First-principles data

Formula & Symmetry & System & Theory & Tensile surface stress averaged over directions [N/m] \\
\hline
TiS & P63/mmc & (0001) surface, ending in half a plane of S over Ti & r²SCAN & 0.9 \\